Computed values

* Ca₂HfSnO₆ (R3): r2SCAN bulk modulus 139 GPa
* ZnGaAsS (Pmm2): r2SCAN bulk modulus 71 GPa
* TlAlO2 (R32): r2SCAN+rVV10 bulk modulus 85 GPa
* Li8NiPd3Si4 (P-43m): r2SCAN bulk modulus 90 GPa
* Ni2Be3Si (R3m): r2SCAN bulk modulus 182 GPa
* NbW₂ (I4/mmm): r2SCAN bulk modulus 267 GPa
* LaGaGeO₅ (P-1): r2SCAN bulk modulus 139 GPa
* LiCuFeSnS₄ (I-4): r2SCAN+U bulk modulus 57 GPa
* W5Si3 (I4/mcm): r2SCAN bulk modulus 288 GPa
* Pd2InSn (Fm-3m): r2SCAN bulk modulus 125 GPa
* NbV3O6 (R3): r2SCAN+U bulk modulus 190 GPa
* oxonium nitrate (Pna2₁): r2SCAN+rVV10 bulk modulus 18 GPa
* Ni₅O₇ (C2/m): r2SCAN+U bulk modulus 141 GPa
* CrFe₃Si₄ (Im-3m): r2SCAN bulk modulus 251 GPa
* Rb3Y2ScSe3S3 (Cm): r2SCAN bulk modulus 44 GPa
* TlInF6 (R-3): r2SCAN bulk modulus 22 GPa
* BaSrY2Al2Ti2O12 (Cm): r2SCAN bulk modulus 185 GPa
* HfTaWB₂ (P4/mbm): PBEsol bulk modulus 266 GPa
* HfBeGe (P63/mmc): r2SCAN bulk modulus 145 GPa
* Mg2GeS4 (Pnma): r2SCAN+rVV10 bulk modulus 60 GPa
* LiCuSi (Pnma): r2SCAN bulk modulus 75 GPa
* ZnTh₆S₄ (Cmcm): r2SCAN bulk modulus 98 GPa
* Mg₃Rh₄Al (I4₁/amd): r2SCAN bulk modulus 147 GPa
* BeIrSbTe₂ (Pca2₁): r2SCAN+rVV10 bulk modulus 100 GPa